First-principles data

- Na2MgSiSe4 (space group #121): HSE06 lowest optical phonon at the zone centre (negative if imaginary) 61.89 cm⁻¹
- ZrTa2C (space group Cmmm): vdW-DF-cx lowest optical phonon at the zone centre (negative if imaginary) 109.9 cm⁻¹
- NaAlO2 (space group I-42d): PBEsol lowest optical phonon at the zone centre (negative if imaginary) 146.8 cm⁻¹
- CaBi2O6 (space group P-31m), +0.5% biaxial strain in the (0001) plane: BLYP+D3(BJ) (remark: doubtful: it relaxed to a cell whose proportions differ from the given one's by over 8%) lowest optical phonon at the zone centre (negative if imaginary) 47.16 cm⁻¹
- InGa5P4As2 (space group #156), on the lattice of InAl5P4As2: PET-OMat-S (machine-learned potential) lowest optical phonon at the zone centre (negative if imaginary) 34.91 cm⁻¹
- Mg2PbO4 (space group Fd-3m): SevenNet-0 (machine-learned potential) lowest optical phonon at the zone centre (negative if imaginary) 88.85 cm⁻¹
- GeSiC (space group P3m1), at 9 GPa: GFN1-xTB (tight binding) lowest optical phonon at the zone centre (negative if imaginary) -43.29 cm⁻¹
- Cd3Sn2ZnO6 (space group #5): MACE-MPA-0 (machine-learned potential) lowest optical phonon at the zone centre (negative if imaginary) -74.39 cm⁻¹